First-principles data

formula & case & functional & remark & electric quadrupole coupling constant C_Q of the O-17 nucleus [MHz] & asymmetry parameter of the nuclear quadrupole interaction \\
\hline
amorphous InGaZnO$_4$ & O atom (of a hydroxyl; neighbours Zn at 1.93 Å (which has 4 O), In at 2.08 Å (6 O); H at 0.986 Å; 0.99 Å from the defect) at interstitial H (charge +1; as a hydroxyl; nearest metals Zn at 2.5 Å, In at 2.6 Å, Ga at 3.0 Å, In at 3.0 Å and In at 3.2 Å) & r²SCAN & such values missed their lab check; a learned potential made the glass; includes a lasting rearrangement of the glass & 6.82 & 0.53 \\